Pt₃PdSi₂ [C222], neutral missing platinum atom (v_{Pt}) (site 3 of 3), 24 atoms per supercell; TPSS; density of states within about 0.4 eV of the Fermi energy: 0.343 states/eV per atom
Ag [Fm-3m], Mn substituting for Ag, 1 in 27; DFT-PBEsol (remark: doubtful); density of states within about 0.4 eV of the Fermi energy: 0.290 states/eV per atom
BaCu [P6₃/mmc], palladium substitutional on copper (Pd_{Cu}) (site 2 of 2), x_Pd = 6.25%; vdW-DF-cx (remark: doubtful: the average over energy may be far from the value at the Fermi level itself, and can even change the other way); density of states within about 0.4 eV of the Fermi energy: 0.660 states/eV per atom
orthorhombic ruthenium diboride; LAK; density of states within about 0.4 eV of the Fermi energy: 0.221 states/eV per atom
TaWN2 [Pmm2], C substituting for N (next to 6 Ta), 1 in 12; r2SCAN+D3(BJ); density of states within about 0.4 eV of the Fermi energy: 0.344 states/eV per atom
PtSSe, arsenic substitutional on sulfur (As_{S}) in a sheet, x_As = 12.5%; optB88-vdW; density of states within about 0.4 eV of the Fermi energy: 0.321 states/eV per atom
6R-calcium disilicide [R3̄m]; DFT-PBEsol; density of states within about 0.4 eV of the Fermi energy: 0.193 states/eV per atom
rock-salt HfN [Fm-3m], P substituting for N, 1 in 16; DFT-PBE; density of states within about 0.4 eV of the Fermi energy: 0.304 states/eV per atom
ordered Sr₀.₅Ca₀.₅CuO₂ [P4/mmm], neutral missing calcium atom (v_{Ca}), 32 atoms per supercell; PBE+D3(BJ); density of states within about 0.4 eV of the Fermi energy: 0.306 states/eV per atom
pyrite-type NiS2 [Pa-3], neutral Ni-on-S antisite, 24-atom cell; DFT-PBEsol; density of states within about 0.4 eV of the Fermi energy: 0.738 states/eV per atom
WCrB8 [C2/m]; DFT-PBE; density of states within about 0.4 eV of the Fermi energy: 0.134 states/eV per atom
CsCl-type ruthenium aluminide, neutral aluminum-on-ruthenium antisite defect (Al_{Ru}), 32 atoms per supercell; TPSS; density of states within about 0.4 eV of the Fermi energy: 0.619 states/eV per atom
Ta₂VB₆ [R3̄m]; DFT-PBE; density of states within about 0.4 eV of the Fermi energy: 0.403 states/eV per atom
ordered MoAs₁.₅P₀.₅ [Cm]; revPBE; density of states within about 0.4 eV of the Fermi energy: 0.346 states/eV per atom
Cu₃Ni [Pm3̄m]; DFT-PBE (remark: doubtful); density of states within about 0.4 eV of the Fermi energy: 0.579 states/eV per atom
Si₂CGe [Pmn2₁], neutral silicon-on-carbon antisite defect (Si_{C}), 32 atoms per supercell; r2SCAN+D3(BJ); density of states within about 0.4 eV of the Fermi energy: 0.156 states/eV per atom
LaPt₅ [P6/mmm], barium substitutional on lanthanum (Ba_{La}), x_Ba = 16.7%; DFT-r2SCAN; density of states within about 0.4 eV of the Fermi energy: 0.616 states/eV per atom
Ge₂SiC [Pmn2₁], neutral missing carbon atom (v_{C}), 32 atoms per supercell; DFT-r2SCAN; density of states within about 0.4 eV of the Fermi energy: 0.262 states/eV per atom
WCrSi₄ [C2/m]; DFT-PBEsol; density of states within about 0.4 eV of the Fermi energy: 0.176 states/eV per atom
SrSi₂ (strontium disilicide) [P3̄m1]; DFT-PBEsol; density of states within about 0.4 eV of the Fermi energy: 0.257 states/eV per atom
Pd₅InP [P4/mmm], arsenic substitutional on phosphorus (As_{P}), x_As = 25%; DFT-PBEsol; density of states within about 0.4 eV of the Fermi energy: 0.212 states/eV per atom
AuCu3-type ScIn₃ [Pm3̄m], neutral oxygen interstitial (Oᵢ), 32 atoms per supercell; DFT-r2SCAN; density of states within about 0.4 eV of the Fermi energy: 0.406 states/eV per atom
ordered W₀.₅Mo₀.₅GeSi [Cmmm], neutral missing tungsten atom (v_{W}), 36 atoms per supercell; r2SCAN+D3(BJ); density of states within about 0.4 eV of the Fermi energy: 0.126 states/eV per atom
ZrTa₂C₃ [P3̄m1], neutral missing tantalum atom (v_{Ta}), 24 atoms per supercell; r2SCAN+SOC; density of states within about 0.4 eV of the Fermi energy: 0.230 states/eV per atom
Si6C3SnGe2 [Cm]; PBE+D3; density of states within about 0.4 eV of the Fermi energy: 0.082 states/eV per atom
Sn₂CGe [P4̄m2]; DFT-PBE; density of states within about 0.4 eV of the Fermi energy: 0.219 states/eV per atom
TiW [P2₁/m]; DFT-PBEsol; density of states within about 0.4 eV of the Fermi energy: 1.205 states/eV per atom
CuZnO2 [P3m1]; PBE+SOC (remark: doubtful); density of states within about 0.4 eV of the Fermi energy: 0.704 states/eV per atom
VTaNbC₃ [P3m1]; DFT-PBEsol; density of states within about 0.4 eV of the Fermi energy: 0.425 states/eV per atom
Li₂FeNiO₄ [I4̄m2], neutral nickel-on-lithium antisite defect (Ni_{Li}) (site 2 of 2), 32 atoms per supercell; DFT-PBEsol (remark: doubtful); density of states within about 0.4 eV of the Fermi energy: 0.597 states/eV per atom; spin polarisation of the electronic states near the Fermi level: -45.01 %; total magnetic moment per cell: 14.87 μ_B
KMnFeAs₂ [Cmme]; DFT-PBE; density of states within about 0.4 eV of the Fermi energy: 0.616 states/eV per atom; spin polarisation of the electronic states near the Fermi level: -31.82 %; largest single-site spin moment (m_max): 1.797 μ_B
A7 phosphorus; rev-vdW-DF2; density of states within about 0.4 eV of the Fermi energy: 0.195 states/eV per atom; Poisson's ratio (Hill): 0.167; vs observed: P (white, I-43m): Poisson's ratio 0.335